Simulation summary

Q: What does r²SCAN + spin-orbit coupling + Boltzmann transport with a constant mean free path give for tetragonal Ga₂Nb₃ [P4/mbm, no. 127] (r2SCAN lattice parameters and atomic positions) (remark: the same calculation in r2SCAN missed its lab check; so anisotropic that a polycrystal's value can lie far from the mean)?
A: The 1/(e·abs(mean RH)) at 295 K is 2.09 ×10²² cm⁻³ and the Hall mobility at 295 K normalized to a 1 nm mean free path is 1.64 cm²/Vs.

Task: estimate the r²SCAN + spin-orbit coupling + Boltzmann transport with a constant mean free path result for Zr3Al4C6 [R-3m] (r2SCAN structure) (remark: the same calculation in r2SCAN missed its lab check; may not be converged; so anisotropic that a polycrystal's value can lie far from the mean).
Answer: 1/(e·abs(mean RH)) at 295 K 0.637 ×10²² cm⁻³ and Hall mobility at 295 K normalized to a 1 nm mean free path 2.59 cm²/Vs

Q: What does HSE06 + Boltzmann transport with a constant mean free path give for orthorhombic Rh₅Ti₃ [Pbam, no. 55] (r²SCAN geometry, c < a < b setting) (remark: the same calculation in r2SCAN missed its lab check)?
A: The 1/(e·abs(mean RH)) at 295 K is 1.39 ×10²² cm⁻³ and the Hall mobility at 295 K normalized to a 1 nm mean free path is 2.36 cm²/Vs.

Q: What does LAK + Boltzmann transport with a constant mean free path give for C15 YAl₂ (r2SCAN lattice parameters and atomic positions) (remark: the same calculation in r2SCAN missed its lab check)?
A: The 1/(e·abs(mean RH)) at 295 K is 2.06 ×10²² cm⁻³ and the Hall mobility at 295 K normalized to a 1 nm mean free path is 1.67 cm²/Vs.

Q: What does r²SCAN + Boltzmann transport with a constant mean free path give for orthorhombic In₄NiCa [Cmcm, no. 63] (r²SCAN geometry, a < c < b setting) (remark: this method missed its lab check)?
A: The 1/(e·abs(mean RH)) at 295 K is 3.28 ×10²² cm⁻³ and the Hall mobility at 295 K normalized to a 1 nm mean free path is 1.18 cm²/Vs.

Q: What does LAK + Boltzmann transport with a constant mean free path give for HfOsP [P-62m] (r2SCAN structure) (remark: the same calculation in r2SCAN missed its lab check; so anisotropic that a polycrystal's value can lie far from the mean)?
A: The 1/(e·abs(mean RH)) at 295 K is 1.03 ×10²² cm⁻³ and the Hall mobility at 295 K normalized to a 1 nm mean free path is 3.70 cm²/Vs.

Q: What does HSE06 + Boltzmann transport with a constant mean free path give for monoclinic NbCuTe₂ [P2₁/m, no. 11] (DFT-r2SCAN optimised structure, b0 < a0 < c0) (remark: the same calculation in r2SCAN missed its lab check; so anisotropic that a polycrystal's value can lie far from the mean)?
A: The 1/(e·abs(mean RH)) at 295 K is 1.31 ×10²² cm⁻³ and the Hall mobility at 295 K normalized to a 1 nm mean free path is 1.09 cm²/Vs.

Task: estimate the LAK + Boltzmann transport with a constant mean free path result for parkerite-type Bi₂Rh₃S₂ (crystal structure from r²SCAN, lattice constants ordered c < b < a) (remark: the same calculation in r2SCAN missed its lab check; so anisotropic that a polycrystal's value can lie far from the mean).
Answer: 1/(e·abs(mean RH)) at 295 K 1.94 ×10²² cm⁻³ and Hall mobility at 295 K normalized to a 1 nm mean free path 0.914 cm²/Vs